Ir2Cu (space group I4/mcm) by revPBE → density of states within about 0.2 eV of the Fermi level 1.363 states/eV per atom
cubic Si2 Ti1 (space group Fm-3m, no. 225) by DFT (LDA) → density of states within about 0.2 eV of the Fermi level 1.087 states/eV per atom, mean Fermi velocity 3.326 10⁵ m/s, largest spin moment on one atom 0.000 μB